Simulation summary

rubidium potassium lanthanum iodide RbK2LaI6 (space group R3, no. 146), neutral vacant K site (site 1 of 2), supercell size: 30 atoms
functional: r²SCAN+D4
net spin moment of the cell: 0.988 μB
largest spin moment on one atom: 0.152 μB

Ca-La-Pt-In compound CaLaPt4In2 (space group P-6m2, no. 187), substitutional Fe on the Pt site (next to 3 Ca, 3 In, 1 La and 4 Pt), 1 of 16 replaced
functional: GGA-PBEsol
remark: doubtful
net spin moment of the cell: 1.963 μB

SnGe5N8 (space group I-4, no. 82), neutral vacant Ge site (site 2 of 2), supercell size: 28 atoms
functional: r²SCAN
net spin moment of the cell: 4 μB
largest spin moment on one atom: 0.558 μB

MgCu2P2O8 (space group P1, no. 1), substitutional Sb on the P site (site 2 of 2), 1 of 8 replaced
functional: DFT-LDA
remark: doubtful: the run may have ended in a false, metastable or unconverged electronic or spin state
net spin moment of the cell: 0.000 μB
largest spin moment on one atom: 0.000 μB

NaCl-type gallium nitride, substitutional W on the Ga site, 1 of 16 replaced
functional: DFT-LDA
remark: doubtful: the moment doesn't fit the electron count, so bands are partly filled on this k-mesh
net spin moment of the cell: 2.156 μB
largest spin moment on one atom: 1.359 μB

LiNbO3-type zinc metagermanate, substitutional Nb on the Ge site, 1 of 8 replaced
functional: r²SCAN
net spin moment of the cell: 0.926 μB
largest spin moment on one atom: 0.481 μB

In5Ga3Se4S4 (space group P1, no. 1), substitutional Br on the Se site (site 2 of 4), 1 of 8 replaced
functional: r²SCAN+D3(BJ)
remark: doubtful: the moment doesn't fit the electron count, so bands are partly filled on this k-mesh
net spin moment of the cell: 0.556 μB
largest spin moment on one atom: 0.064 μB

FeSO4 (space group Pmn21), neutral O vacancy (site 1 of 3), 24-atom cell
functional: MGGAC
remark: not the ground state
net spin moment of the cell: 16 μB
largest spin moment on one atom: 3.737 μB